Simulation summary

Within PBEsol0, Al₂Ga₃InN₆ [P31m, No. 157] (remark: doubtful: it includes the strain energy of another functional's geometry) is found to have an energy of mixing ΔE_mix (reference states: GaAlN₂ and GaInN₂, both in space group P3m1) of -24.19 meV per atom.